r2SCAN+U gives Fe₅O₈ in P4₃2₁2 a formation energy of -1.6 eV/atom. r²SCAN predicts that Al₃FeTa₂ in P6₃/mmc has a formation energy of -0.4 eV/atom. r²SCAN predicts that Ba3MoS6 in P1 has a formation energy of -1.7 eV/atom. r²SCAN gives Ga2ReN3 in Pmc21 a formation energy of -0.4 eV/atom. r2SCAN+rVV10 predicts that ordered In₀.₅Ga₁.₅S₃ in Pc has a formation energy of -0.8 eV/atom. HSEsol gives Cs4Au4InBi in I-4 a formation energy of -0.2 eV/atom. r2SCAN+U gives Ti₂Zn₂O₅ in P2/m a formation energy of -2.3 eV/atom. r2SCAN+U predicts that IrCo₂O₄ in P3̄m1 has a formation energy of -1.0 eV/atom.